Ti3Mo4 (C2/m, no. 12) by r2SCAN → mean distance from the Ti site to its 14 nearest neighbours 2.933 Å
TiVW2 (P2/m, no. 10) by PBE → mean distance from the Ti site to its 14 nearest neighbours 2.906 Å
W3Ti2Si4 (C2/m, no. 12) by r2SCAN → mean distance from the Ti site to its 14 nearest neighbours 2.837 Å